Within r2SCAN+rVV10, a single Sb adatom on bare CoSi2(111), ending in a Si-Co-Si trilayer (remark: this method missed its lab check on barriers) is found to have a lowest hopping diffusion barrier of 0.595 eV.

Within r2SCAN+rVV10, a single platinum adatom on copper (100) subjected to 3% in-plane biaxial compression (remark: not checked against measurements) is found to have a lowest hopping diffusion barrier of 0.906 eV and a barrier for replacement of a surface-layer atom by the adatom (exchange process) of 1.027 eV.

Within RPBE, one Pt ad-atom on Pt(111), θ_N = 1/4 (remark: not checked against measurements; the added element's arrangement is assumed) is found to have a lowest hopping diffusion barrier of 0.279 eV.

Within GGA-PBEsol, an individual B atom on the (110) surface of Ta (remark: the same calculation in r2SCAN+rVV10 missed its lab check on barriers) is found to have a lowest hopping diffusion barrier of 1.065 eV.

Within RPBE, a single Zn adatom on clean tetragonal W₂N(001) (β-Mo₂N structure) (remark: the same calculation in r2SCAN+rVV10 missed its lab check on barriers; the surface is metastable, as it has a lower form) is found to have a lowest hopping diffusion barrier of 0.602 eV and a second-lowest directional hopping barrier for surface diffusion of 0.642 eV.

an individual Cl atom on the (0001) surface of Zr was studied in r2SCAN+rVV10 (remark: this method missed its lab check on barriers; the slab's magnetism may be an artefact), where its lowest hopping diffusion barrier equals 0.255 eV.

Within GGA-PBEsol, a single platinum adatom on titanium (0001) subjected to 3% in-plane biaxial compression (remark: not checked against measurements; probably depends on the cell's size; the program warned about an electronic state; the clean slab's structure differs between functionals) is found to have a lowest hopping diffusion barrier of 0.271 eV.

an isolated Ta adatom on the bare MgO(100) surface was studied in rev-vdW-DF2 (remark: the same calculation in r2SCAN+rVV10 missed its lab check on barriers; functionals disagree on its spin), where its lowest hopping diffusion barrier equals 0.700 eV.

Within r2SCAN+rVV10, a single Ni adatom on W(110) under 1.5% of biaxial tension (remark: not checked against measurements) is found to have a lowest hopping diffusion barrier of 0.486 eV.

Within r2SCAN+rVV10, a single W adatom on the Ru(0001) surface alloy with 25 at.% Cr in the outermost layer (remark: not checked against measurements; the added element's arrangement is assumed) is found to have a lowest hopping diffusion barrier of 1.216 eV.

Within GGA-PBEsol, an isolated Ta adatom on the bare GaN(101̄0) surface (remark: the same calculation in r2SCAN+rVV10 missed its lab check on barriers; the adatom is metastable, as it's lower once it enters or rearranges the surface; it may sink or react before it hops; assumes that the spin changes freely along the path) is found to have a lowest hopping diffusion barrier of 2.027 eV and a second-lowest directional hopping barrier for surface diffusion of 4.546 eV.

one Co adatom on strained Mo(110) (ε_xx = ε_yy = +1.5%) was studied in RPBE (remark: not checked against measurements; functionals disagree on its spin), where its lowest hopping diffusion barrier equals 0.438 eV.

one Ti adatom on strained Rh(111) (ε_xx = ε_yy = +1.5%) was studied in RPBE (remark: not checked against measurements), where its lowest hopping diffusion barrier equals 0.287 eV.

Within GGA-PBEsol, a single B adatom on Ag(100) (remark: the same calculation in r2SCAN+rVV10 missed its lab check on barriers; the saddle lies beneath the surface) is found to have a lowest hopping diffusion barrier of 1.129 eV.

an isolated Ag adatom on the bare RuAl(110) surface was studied in r2SCAN+rVV10 (remark: this method missed its lab check on barriers; the program warned about an electronic state; the slab's magnetism may be an artefact), where its lowest hopping diffusion barrier equals 0.224 eV.

Within RPBE, an individual W atom on the (110) surface of V (remark: the same calculation in r2SCAN+rVV10 missed its lab check on barriers; the slab's magnetism may be an artefact) is found to have a lowest hopping diffusion barrier of 0.329 eV.

Within r2SCAN+rVV10, the S adatom on single-layer 1T-SnS₂ (remark: this method missed its lab check on barriers) is found to have a lowest hopping diffusion barrier of 0.759 eV.

an individual Sb atom on the (0001) surface of Os was studied in GGA-PBEsol (remark: the same calculation in r2SCAN+rVV10 missed its lab check on barriers), where its lowest hopping diffusion barrier equals 0.207 eV.

Within r2SCAN+rVV10, a single Na adatom on bare β-Mo2N(001) (remark: this method missed its lab check on barriers; the slab's magnetism may be an artefact) is found to have a lowest hopping diffusion barrier of 0.137 eV.

an isolated Al atom adsorbed on graphene at +3% biaxial strain was studied in rev-vdW-DF2 (remark: the same calculation in r2SCAN+rVV10 missed its lab check on barriers), where its lowest hopping diffusion barrier equals 0.096 eV.

the Na adatom on single-layer 1T-PtS₂ was studied in GGA-PBEsol (remark: the same calculation in r2SCAN+rVV10 missed its lab check on barriers), where its lowest hopping diffusion barrier equals 0.084 eV.

the Sb adatom on single-layer 1T-PtSe₂ was studied in rev-vdW-DF2 (remark: the same calculation in r2SCAN+rVV10 missed its lab check on barriers), where its lowest hopping diffusion barrier equals 0.603 eV.

Within rev-vdW-DF2, a single P adatom on monolayer WS2 (remark: the same calculation in r2SCAN+rVV10 missed its lab check on barriers; the search for paths was incomplete; a saddle lies slightly off the traced path; assumes that the spin changes freely along the path) is found to have a lowest hopping diffusion barrier of 0.508 eV.

a single Ti adatom on monolayer h-BN under 3% of biaxial tension was studied in GGA-PBEsol (remark: the same calculation in r2SCAN+rVV10 missed its lab check on barriers; a closer site of lower spin may have been missed), where its lowest hopping diffusion barrier equals 0.310 eV.